Calculated properties

Compound  Space group  System  Method  Remark  Smallest-magnitude principal value of the ²⁷Al hyperfine tensor [MHz]  Intermediate-magnitude principal value of the ²⁷Al hyperfine tensor [MHz]  ²⁷Al principal hyperfine constant A_ii (largest in magnitude) [MHz]
wurtzite AlN  P63mc  Al on N's site, charge +3, spin 1/2, about C1 symmetry, nucleus: Al with 4 N at 1.87 to 1.91 Å, 4.68 Å from the atom with the most spin  HSE  this charge is never the stable one; the isotropic part lacks core polarization  22.1  22.1  28.2
α-aluminum oxide  #167  vacancy-Ge pair (V_Al–Ge_Al), charge 0, spin 1, about C1 symmetry, nucleus: Al with 6 O at 1.82 to 1.99 Å, 1.94 Å from the atom with the most spin  HSE  the ground state is unsure; the isotropic part lacks core polarization  -10.0  -11.9  -11.9